PdNi$_2$Al$_3$ (space group P4/mmm, no. 123); vdW-DF-cx; density of states within about 0.2 eV of the Fermi energy: 0.390 states/eV per atom